First-principles data

Q: What does r²SCAN+U give for MnNi₃Li₃O₈ (C2/m)?
A: The maximum local magnetic moment is 2.56 μ_B, the volume magnetization μ0M is 0.35 T and the min(E_non-FM) − EFM is -22 meV per magnetic atom.

Q: What does r2SCAN give for Fe₃Li₅N₄ (Cmmm)?
A: The maximum local magnetic moment is 2.94 μ_B, the volume magnetization μ0M is 0.00 T and the min(E_non-FM) − EFM is -507 meV per magnetic atom.

Q: What does r2SCAN give for Mn₃KO₆ (Cm)?
A: The maximum local magnetic moment is 3.21 μ_B, the volume magnetization μ0M is 0.00 T and the min(E_non-FM) − EFM is -2.8 meV per magnetic atom.

Task: estimate the r²SCAN+U result for Fe₂Ag₃O₅ (C2/m) (remark: the magnetic order is undecided).
Answer: maximum local magnetic moment 4.00 μ_B, volume magnetization μ0M 0.00 T and min(E_non-FM) − EFM -17 meV per magnetic atom

Q: What does r²SCAN+U give for CoLi₂O₃ (Fddd)?
A: The maximum local magnetic moment is 0.94 μ_B, the volume magnetization μ0M is 0.00 T and the min(E_non-FM) − EFM is -5 meV per magnetic atom.

Q: What does r²SCAN+U+rVV10 give for FeNaK₃Cl₆ (P2₁/m) (remark: the magnetic order is undecided)?
A: The maximum local magnetic moment is 3.55 μ_B and the volume magnetization μ0M is 0.11 T.

Q: What does r2SCAN give for CuTlRb₂F₆ (Fm3̄m)?
A: The maximum local magnetic moment is 1.03 μ_B, the volume magnetization μ0M is 0.00 T and the min(E_non-FM) − EFM is -108 meV per magnetic atom.

Task: estimate the r2SCAN result for Pt₂IrV (Cmcm).
Answer: maximum local magnetic moment 0.85 μ_B, volume magnetization μ0M 0.10 T, magnitude of the spin polarization at the Fermi level 34 % and min(E_non-FM) − EFM 12 meV per magnetic atom

Task: estimate the r²SCAN+rVV10 result for AlAgCl₅ (C2/m).
Answer: maximum local magnetic moment 0.37 μ_B, volume magnetization μ0M 0.00 T and min(E_non-FM) − EFM -17 meV per magnetic atom

Q: What does r2SCAN give for Cr2MnFe2B2 (Amm2)?
A: The maximum local magnetic moment is 3.04 μ_B, the volume magnetization μ0M is 1.24 T, the magnitude of the spin polarization at the Fermi level is 42 % and the min(E_non-FM) − EFM is 9 meV per magnetic atom.

Task: estimate the r²SCAN+U result for FeCs₃O₄ (Cmm2) (remark: the magnetic order is undecided).
Answer: maximum local magnetic moment 2.28 μ_B, volume magnetization μ0M 0.09 T and min(E_non-FM) − EFM 0.0 meV per magnetic atom

Q: What does r²SCAN+U+rVV10 give for CuFeCl4 (P-42c) (remark: the magnetic order is undecided)?
A: The maximum local magnetic moment is 3.83 μ_B, the volume magnetization μ0M is 0.00 T and the min(E_non-FM) − EFM is 0.0 meV per magnetic atom.